Simulation summary

With r2SCAN meta-GGA, we obtain for Nd4O4Se3 (space group Amm2, no. 38) a static k value of 21.0.
With r²SCAN+rVV10, we obtain for ZnBeTe2 (space group Pmn21, no. 31) (300 K) a phonon thermal conductivity (κ_ph) of 18 W/mK, a lattice thermal conductivity κ_pure of isotopically pure material of 19 W/mK, a lattice contribution to the thermal conductivity with 100 nm grains of 6.7 W/mK, a thermal diffusivity of the lattice of 12 mm²/s, a heat capacity at constant volume (C_v) of 1.49 MJ/(m³ K) and an anharmonic phonon line width in % of frequency (heat-capacity-weighted average) of 0.62.